## La4CuGe8 (Pmm2, #25)
r2SCAN results
volume-specific absorption cross-section σ_abs/V of a small sphere in H₂O (400–700 nm): 16 μm²/μm³
volume-specific absorption cross-section σ_abs/V of a small sphere in H₂O (700–1350 nm): 5.3 μm²/μm³

## Zr6Fe2Ga (Immm, #71)
r2SCAN results
V/N: 20 Å³/atom

## La6CoPt2Br3 (C2/m, #12)
r2SCAN+rVV10 results
DOS(E_F): 0.68 per eV per atom

## CsLiAg2Cl4 (I-42m, #121)
r2SCAN+rVV10 shifted to the HSE06 gap results
n_⊥c (λ = 589 nm): 1.86
index of refraction along c at a wavelength of 589 nm: 1.74